Computed values

crystal	symmetry	system	method	V/N [Å³/atom]
MgZnO2	P-4m2, No. 115	(001)-plane biaxial strain: -1%	r²SCAN	11.8